## Sc2S2BrI, sheet
DFT (r2SCAN) results
remark: doubtful
conduction band minimum below the vacuum level: 4.34 eV

## orthorhombic CoPt5 (Cmmm, #65)
r²SCAN+rVV10 results
computed energy gap: 0.00 eV

## MoWVReS8 (Cm)
DFT (LDA) results
remark: doubtful: it includes the strain energy of another functional's geometry
energy relative to the composition-weighted average of W2VReS8 and Mo2VReS8 in their Imm2 forms: -0.857 meV atom⁻¹

## monoclinic Ta2Nb5V5 (P2/m, #10)
DFT (r2SCAN) results
mean interatomic distance between tantalum and its 14 nearest neighbouring atoms: 2.942 angstrom

## CrRh5 (P-62m), (10-10) surface, 16.0 Å film
r²SCAN+rVV10 results
computed energy gap: 0.00 eV

## hexagonal Ni2SnSb (11-20) (P-6m2, #187), 3.9 Å thick film
DFT (LDA) results
computed energy gap: 0.00 eV

## MnFeGe (Pmmn), (010) surface, 9.4 Å film
HSE12s results
density of states N(E) averaged over approximately EF ± 0.2 eV: 0.303 states/eV per atom
degree of spin polarisation around EF: 3.63 %
maximum local spin moment: 4.420 Bohr magnetons

## tetragonal MoRh4 (110) (I4/m, #87), 8.5 Å thick film
DFT (r2SCAN) results
average nearest-neighbour interatomic distance: 2.605 angstrom
geometric slab thickness excluding atomic radii: 7.417 angstrom
minimum nearest-neighbour distance: 2.588 angstrom

## triclinic MgCu2Zn10 (P-1, #2), neutral antisite magnesium on the copper sublattice, 26-atom supercell, referenced to the pure elements
r²SCAN+D3(BJ) results
remark: doubtful: it includes the strain energy of another functional's geometry
energy of formation: 0.60 eV

## monoclinic Y4N2S2Se (C2/m, #12)
hybrid DFT (HSE06) results
minimum nearest-neighbour distance: 2.139 angstrom

## stannite Cu2HgGeTe4 (100) (I-42m, #121), 9.2 Å thick film
DFT (r2SCAN) results
E_vac − E_VBM: 4.94 eV

## monoclinic Zr6C3N2 (110) (C2/m, #12), 14.1 Å thick film
DFT-PBEsol results
density of states N(E) averaged over approximately EF ± 0.2 eV: 0.426 states/eV per atom

## tetragonal Ca5Zn4Ga (P4/mmm, #123)
SG4 results
remark: doubtful: it includes the strain energy of another functional's geometry
heat of formation: -0.22 eV per atom

## cubic SrCaSi (F-43m, #216)
MS-PBEl results
orientationally averaged effective hole mass (harmonic average): 0.650 m_e

## monoclinic Sn2GeSi (010) (P21/m, #11), hydrogen-terminated film, 4.3 Å thick
DFT (LDA) results
conduction band minimum below the vacuum level: 3.39 eV

## orthorhombic Y3Rh (100) (Pnma, #62), 7.1 Å thick film
DFT-PBEsol results
density of states N(E) averaged over approximately EF ± 0.2 eV: 1.441 states/eV per atom

## WRu5, (10-10) film, ~8 Å thick ({11-20} of the parent hexagonal lattice)
DFT (r2SCAN) results
density of states N(E) averaged over approximately EF ± 0.2 eV: 1.211 states/eV per atom

## monoclinic MgTl2Cl4 (C2/m, #12), chlorine-site oxygen (2-fold site), 5% O-doped
RS-DDH results
computed energy gap between occupied and unoccupied states: 2.452 eV
cell spin magnetic moment: 1 Bohr magnetons
maximum local spin moment: 0.350 Bohr magnetons

## tetragonal aluminum selenide (Al2Se3) (I41md, #109), neutral selenium-site vacancy (2-fold site), Al-rich environment, 30 atoms per supercell
MS1 results
remark: doubtful: it includes the strain energy of another functional's geometry
energy of formation: 1.67 eV

## Sc4AgZn2Al (R-3m), neutral Sc-on-Al antisite, 32-atom cell
hybrid DFT (HSE06) results
density of states N(E) averaged over approximately EF ± 0.4 eV: 0.602 states/eV per atom

## L12 TiPd3, palladium-site cobalt, 1 in every 24 substituted
SevenNet-l3i5 (machine-learned potential) results
substitutional energy: 0.75 eV

## RuCu6Ni2 (Immm)
DFT-PBEsol results
energy relative to the composition-weighted average of RuNi8 and RuCu8 in their I4/mmm forms: 39.91 meV atom⁻¹
Poisson's ratio (Voigt–Reuss–Hill average): 0.348
aggregate compressional wave velocity VP: 5.356 km s⁻¹
polycrystalline transverse sound velocity: 2.588 km s⁻¹
Debye characteristic temperature from elastic data: 384.7 K

## Ta2AlC MAX phase
optB86b-vdW results
density of states N(E) averaged over approximately EF ± 0.4 eV: 0.315 states/eV per atom

## orthorhombic Mg5MnPt6 (001) (Immm, #71), 12.4 Å thick film
DFT (r2SCAN) results
magnetic moment: 0.41 μB per atom